First-principles data

Q: What does HSE03 give for a (110) thin film of Hf3RhCu2 (about 9 Å thick ({110} on the underlying cubic axes), with Ag for the outermost Cu)?
A: The density of states within about 0.2 eV of the Fermi level is 0.779 states/eV per atom.

Task: estimate the HSE06 result for a (001)-oriented surface of tetragonal RuGeSi (space group P4/nmm) (10.7 Å film).
Answer: calculated band gap 0.00 eV

Q: What does PBEsol give for orthorhombic TaV2Ni (space group Ama2)?
A: The energy of formation is -0.11 eV per atom.

Q: What does PBEsol give for the V_Ti^0 defect in a sheet of ZrTi3Se8 (36-atom cell)?
A: The work function is 5.85 eV.

Task: estimate the PBEsol result for monoclinic Y6TaNbO14 (space group C2).
Answer: hole mass (harmonic mean over directions) 1.855 m_e, shear modulus (Hill average) 82.63 GPa, Young's modulus (Hill average) 208.6 GPa, highest zone-centre vibration of the computed cell 866.9 cm⁻¹, energy of mixing from Y3TaO7 and Y3NbO7 in the C2221 structure -0.011 meV/atom and Poisson's ratio (Hill average) 0.262

Q: What does PBEsol+DMFT give for ZrRuCoGa (space group F-43m)?
A: The largest lasting moment of a d shell in the paramagnet is 0.019 μB and the largest instantaneous moment of a d shell is 1.436 μB.

Task: estimate the PBEsol result for a (10-10)-oriented surface of hexagonal Na3Ba3As2Bi (space group P-62m) (7.1 Å film).
Answer: surface energy 0.56 J/m²

Task: estimate the r²SCAN result for Fe substituting for Ti (12-fold site) in Ti3B4 (space group Immm) (16.7% Fe).
Answer: lattice constant a 3.023 Å, lattice constant b 3.256 Å, lattice constant c 13.57 Å, mean distance from the doped site to its 12 nearest neighbours 2.404 Å and change in volume per atom -1.440 %

Task: estimate the mTASK result for tetragonal Rb2ZrCl4Br2 (space group I4/m) (remark: doubtful).
Answer: hole mass (harmonic mean over directions) 2.813 m_e

Q: What does HSE06 give for Zr substituting for Ir in fcc Ir (space group Fm-3m) (1 in 27)?
A: The density of states within about 0.4 eV of the Fermi level is 0.655 states/eV per atom.

Task: estimate the r²SCAN+SOC result for a (110)-oriented surface of tetragonal MgSc3Ir2 (space group P4/mmm) (8.8 Å film) (remark: doubtful: it includes the strain energy of another functional's geometry).
Answer: surface energy 1.47 J/m²

Task: estimate the PBEsol result for Pt2Ni3Al5 (space group P2/m).
Answer: volume 12.8 Å³ per atom